We ran WC on Ti3VO8 [Immm] (remark: doubtful: it includes the strain energy of another functional's geometry) and found that its E_mix (ref. VO2 and TiO2, both P42/mnm) is 27.90 meV/atom.